Simulation summary

orthorhombic ZrSr₂BaO₅ in Immm, #71 by r2SCAN => modulus of the strontium nuclear quadrupole coupling e²Qq/h 54.6 MHz, highest ν_NQR(Sr) 8.57 MHz, electric field gradient Vzz at Zr 5.09 ×10²¹ V/m², EFG asymmetry (Zr) 0.93, modulus of the zirconium nuclear quadrupole coupling e²Qq/h 21.7 MHz, highest ν_NQR(Zr) 5.79 MHz
tetragonal Al₅Co₂Y₃ in P4/mbm, #127 by r2SCAN (remark: With all its spins parallel, the crystal lies 12 meV per spin above this order in r2SCAN, which is far less than in the model. So its spins don't follow the model, and none of these values can be relied on) => mean Co spin moment together with the spin it induces in its surroundings 0.51 μ_B
rhombohedral Sn₂EuP₂ in R3̄m, #166 by r²SCAN+rVV10 => europium site moment 6.79 μ_B
monoclinic mercury(I) nitrite (HgNO₂) in P2₁/c, #14 by r²SCAN+rVV10 => ΔHf -0.23 eV/atom